At the DFT-r2SCAN level, orthorhombic In5GaN3Sb3 (#25) shows a volume of 23.1 Å³/atom.
At the r2SCAN+D3(BJ) level, trigonal HfZrTaSe6 (#156) (+0.5% biaxial strain in the (0001) plane) shows a volume of 24.3 Å³/atom.